Computed values

Crystal, Case, Method, Remark, Result
conversion of HF and SiH₂(OH)(SiH₃) to SiH₂F(OH) and SiH₄ in an aqueous medium, "1 M in pure H2O, no dissociation, no explicit solvent waters", ωB97M-V/SMD//B3LYP-D4, checked against only a few measurements; the continuum hydrates HF too weakly, Gibbs energy of reaction at 25 °C -153.3 kJ/mol; electronic energy of reaction -148.9 kJ/mol
aqueous reaction HF + H8O7Si5 (SMILES O[Si]12O[SiH2]O[SiH](O[SiH2]O1)O[SiH2]O2) → H9FO7Si5 (SMILES O[SiH2]O[SiH]1O[SiH2]O[Si](O)(F)O[SiH2]O1), "1 M in pure H2O, no dissociation, no explicit solvent waters", r2SCAN-D4/SMD//B3LYP-D4, checked against only a few measurements; the continuum hydrates HF too weakly, Gibbs energy of reaction at 25 °C -19.0 kJ/mol
conversion of H₂O₂ and GeH₂F(GeH₃) to H₂O and GeHF(OH)(GeH₃) in an aqueous medium, "1 M in pure H2O, no dissociation, no explicit solvent waters", r2SCAN-D4/SMD//B3LYP-D4, checked against only a few measurements, Gibbs energy of reaction at 25 °C -373.8 kJ/mol
the aqueous reaction CH3C(O)OOH + GeH(OH)(SiH3)2 → CH3COOH + GeH(OH)(SiH3)(OSiH3), "undissociated molecules at 1 mol/L in pure water, no explicit solvent", ωB97M-V/SMD//B3LYP-D4, checked against only a few measurements, Gibbs energy of reaction at 25 °C -450.5 kJ/mol; electronic energy of reaction -457.3 kJ/mol